amorphous SiO₂ with 4.1 OH/nm², tetrakis(dimethylamido)zirconium adsorbed, surface cell area 1.45 nm² by transition-state theory on ωB97M-V//r2SCAN+rVV10 (remark: not checked against measurements; one patch of a glass that a learned potential made; the slab has a lower form) -> activation energy for molecular desorption from the Arrhenius equation at 250 °C 1.20 eV, log10 of the rate coefficient for molecular desorption in s⁻¹ at 150 °C 6.9, log10 of the rate coefficient for molecular desorption in s⁻¹ at 250 °C 9.6, log10 of the rate coefficient for molecular desorption in s⁻¹ at 350 °C 11.4, log10 of the rate coefficient for molecular desorption in s⁻¹ at 450 °C 12.8